BeAlB (110) surface [F$\bar{4}$3m], 5.2 Å thick / PBE+D3(BJ) / E$_{vac}$ − E$_{F}$ 4.63 eV
MnO [R$\bar{3}$m], neutral manganese-site vacancy, 32-atom simulation cell, +4.5% equibiaxial strain parallel to (0001) / r2SCAN / computed maximum gap around the Fermi energy 0.582 eV / computed energy of the lowest unoccupied state relative to the highest occupied state 0.582 eV [observed: undoped MnO (Fm-3m): band gap 3.7 eV]
GaAl3O6 [R3], neutral Ga-on-Al antisite (site 2 of 3), 40-atom cell, from the pure elements / PBEsol / energy of formation 3.06 eV
CoNiAl$_{2}$ [I4/mmm] / PBE / density of states within about 0.2 eV of the Fermi energy 0.610 states/eV per atom / spin polarization ratio near the Fermi energy -15.33 % / Hill-averaged shear modulus G$_{H}$ 70.22 GPa / E$_{VRH}$ 184.1 GPa / elastic stiffness constant C$_{11}$ 294.2 GPa / elastic stiffness constant C$_{12}$ 43.12 GPa
CoPd (11$\bar{2}$0) surface [P$\bar{6}$m2], 7.9 Å thick / PBEsol / density of states within about 0.2 eV of the Fermi energy 1.202 states/eV per atom / spin polarization ratio near the Fermi energy -79.94 % / largest atomic spin magnetic moment 2.057 μ_B
ordered Sn$_{0.2}$Si$_{0.1}$Ge$_{0.7}$ [Cm], neutral germanium-site vacancy (site 7 of 7), 30-atom supercell, referenced to the pure elements / PBEsol / energy of formation 2.47 eV
In$_{2}$GaS$_{4}$ [P3m1], neutral sulfur-site vacancy (next to 3 In), simulation box of 28 atoms / r2SCAN+D3(BJ) / density of states within about 0.4 eV of the Fermi energy 0.258 states/eV per atom
IrPtSi$_{2}$ (100) surface [Pmn2$_{1}$], 5.3 Å thick / r2SCAN / E$_{vac}$ − E$_{F}$ 4.92 eV
Ta$_{3}$Nb$_{3}$C$_{2}$N$_{4}$ [Cm], silicon substituting for carbon (next to 4 Nb and 2 Ta), Si doping level: 25% / r2SCAN / density of states within about 0.4 eV of the Fermi energy 0.355 states/eV per atom
CoAuSb$_{4}$ [P2/m] / SevenNet-0 (machine-learned potential) / ΔH$_{f}$ -0.17 eV/atom
Ag3Sn [Pmmn], (100) surface, 7.2 Å film / PW91 / density of states within about 0.2 eV of the Fermi energy 0.320 states/eV per atom
orthorhombic SrZrO$_{3}$ (001) surface [Pnma], 8.6 Å thick / PBE / electron affinity 1.88 eV
NbWO4 [Cmmm], (100) surface, 13.9 Å film / LDA / E$_{vac}$ − E$_{F}$ 5.05 eV
AgCuSn [I4/mmm] / PET-OMat-S (machine-learned potential) / elastic stiffness constant C$_{44}$ 15.37 GPa / Poisson's ratio (Hill) 0.378 / longitudinal wave velocity of the polycrystalline aggregate 3.481 km/s / transverse wave speed c$_{T}$ in a polycrystalline solid 1.544 km/s / Debye temperature (elastic) 194.9 K
ordered Sn$_{0.1}$Si$_{0.4}$Ge$_{0.5}$ [Cm], neutral silicon-site vacancy (site 2 of 4), simulation box of 30 atoms / rev-vdW-DF2 / density of states within about 0.4 eV of the Fermi energy 0.209 states/eV per atom
fcc Cu (110) surface, 6.3 Å thick / AM05 / computed energy band gap 0.00 eV [observed: bulk Cu (Fm-3m): band gap 0 eV (a metal, no gap)]
GeSiN$_{2}$O, (100)-oriented film, ~10 Å thick, indexed on the ordered crystal's axes / PBEsol / a-axis lattice constant 5.001 Å / b 5.406 Å / nearest-neighbor distance averaged over all atoms 1.684 Å / distance between the outermost atomic planes 8.062 Å
Be$_{2}$YNbSi$_{2}$ [P$\bar{3}$m1], neutral yttrium-site vacancy, 24-atom supercell, referenced to the pure elements / PET-OMat-S (machine-learned potential) / energy of formation 4.45 eV
Si$_{3}$C (11$\bar{2}$0) surface [P3m1], 5.1 Å thick / PBEsol / density of states within about 0.2 eV of the Fermi energy 0.473 states/eV per atom
wurtzite InN (10$\bar{1}$0) surface, 15.3 Å thick / PBE / electron affinity 4.74 eV [observed: InN (P63mc): electron affinity 5.8 eV (approximate value)]
HfMoWTiO$_{8}$ [Pmmm] / PBE / magnetic moment per atom 0.22 Bohr magnetons per atom
FeB-type TiSi (100) surface [Pnma], 6.5 Å thick / vdW-DF-C09 / E$_{vac}$ − E$_{F}$ 2.84 eV
ordered PtGe$_{0.5}$Si$_{0.5}$ (010) surface [Pmc2$_{1}$], 18.3 Å thick / PBE / nearest-neighbor distance averaged over all atoms 2.430 Å / slab thickness d between the centres of the outermost atoms 16.80 Å / minimum distance between any two atoms 2.342 Å
Li$_{3}$Ga$_{2}$ [R$\bar{3}$m], neutral gallium-on-lithium antisite (next to 7 Ga and 7 Li), simulation box of 35 atoms / PBEsol / mean radial displacement of the defect's first coordination shell (positive outward) 0.013 Å / largest atomic shift in the host crystal 0.148 Å
CsCl-type LiAg (110) surface, 6.7 Å thick / r2SCAN / surface formation energy 0.70 J m⁻²
zinc-blende GaP (110) surface [F$\bar{4}$3m], 11.5 Å thick / PBEsol / surface formation energy 0.89 J m⁻² [observed: surface energy 1.9 J/m² (zinc-blende, (110) face)]
Fe3Si [Fm-3m], (110) surface, 5.9 Å film / PBE / nearest-neighbor distance averaged over all atoms 2.410 Å / slab thickness d between the centres of the outermost atoms 4.000 Å / minimum distance between any two atoms 2.400 Å
TaSn$_{2}$S$_{6}$ [P$\bar{3}$m1], neutral tin-on-sulfur antisite (site 1 of 3), 36-atom supercell, referenced to the pure elements / PBE (remark: doubtful: it includes the strain energy of another functional's geometry) / energy of formation 1.90 eV
WNbSi$_{4}$, (001)-oriented film, around 12 angstroms thick, outermost silicon swapped out for germanium / PBEsol / nearest-neighbor distance averaged over all atoms 2.600 Å / distance between the outermost atomic planes 10.71 Å / shortest interatomic distance between a substituted site and the remainder of the film 2.609 Å
LaYC2I2 [Cm] / PBE+D3(BJ) / mean spacing of neighbouring layers 10.55 Å
4H-ZnS [P63mc], neutral S vacancy (site 1 of 2), 32-atom cell / PBEsol / mean radial displacement of the defect's first coordination shell (positive outward) -0.220 Å / largest atomic shift in the host crystal 0.552 Å
Li$_{2}$BaGa$_{2}$ (100) surface [I4/mmm], 7.4 Å thick / PBEsol / surface formation energy 0.68 J m⁻²